Computed values

Mn$_3$MoCr$_2$Fe$_6$ (space group Immm, no. 71) by AM05 → net magnetic moment 1.2 μB per atom
SnSr$_2$I$_6$ (space group C2/m, no. 12), 2D sheet, 1 layer thick by HSE06+D3 → ionization potential 6.6 eV
NiPd$_2$Ge$_4$ (space group R-3m, no. 166), (11-20) face, 3.9 Å thick film by HSE06 hybrid DFT (remark: doubtful: it includes the strain energy of another functional's geometry) → surface energy 1.0 J/m²
Ti$_2$FeO$_5$ (space group Cmcm, no. 63), (001) face, 15.0 Å thick film by HSE06 hybrid DFT → net magnetic moment 0.5 μB per atom